## Ga₂Te₂S (No. 9)
r2SCAN+rVV10 results
κ_lat along the a axis at 300 K from the phonon Boltzmann equation in r2SCAN: 5.14 W/(m K)
phonon thermal conductivity along b at 300 K from r²SCAN Boltzmann transport calculations: 3.78 W/(m K)
κ_L,c(300 K) from DFT (r2SCAN) + phonon BTE: 5.71 W/(m K)
cutoff MFP giving half of the total lattice thermal conductivity at 300 K by the BTE with the r2SCAN meta-GGA: 76.6 nm
average LTC at 300 K excluding isotope scattering, from r2SCAN Boltzmann transport calculations: 4.82 W/(m K)
relative weight of four-phonon processes in the scattering of heat-conducting phonons at 300 K (r2SCAN Boltzmann transport): 9.1 %